Calculated properties

Formula; System; Functional; Remark; Hf 4f7/2 core-level binding energy (CLBE, from the surface's pre-adsorption vacuum level, aligned to one measured peak) [eV]
hydroxylated monoclinic HfO2(-111), with 2.3 terminal OH and 2.3 bridging OH per nm²; "surface Hf atom (bonded to 6 O, and to Cl of the adsorbate; 1.8 Å below the adsorbate-free surface's top heavy atom; one of 3 alike) beside the adsorbed product of the step O-H* + MoCl5 → O-MoCl4* + HCl, coverage 0.76 per nm²"; HSE06 ΔSCF on r2SCAN+rVV10 geometries; "its lab check passed, but had no case like this; its calibration, in a metal, may not carry over; the product may have lower forms; less sure for a transition metal in a compound"; 21.61